Calculated properties

At the r²SCAN+rVV10 level, Ba4GaSb3O12 (I41/amd) shows a static dielectric constant used in the polaron calculation of 29.0 and a ⟨ħω_LO⟩ of 56 meV.